| Formula | Space group | System | Theory | Remark | Defect formation energy of the +1 charge state for E_F at the valence band edge [eV] | Defect formation energy of the 0 charge state for E_F at the valence band edge [eV] |
|---|---|---|---|---|---|---|
| LiCuCO₃ | P2₁/c | V_O, site 4e at 0.44 0.74 0.62, in the growth that favours it most | r2SCAN with HSE06 band edges | further charges may be stable | 2.34 | 2.29 |
| SnHfS3 | Pnma, no. 62 | Ho-on-Sn substitution, at the chemical potential limit most favorable to the defect | r2SCAN+rVV10 with HSE06 band edges | - | -0.01 | 1.64 |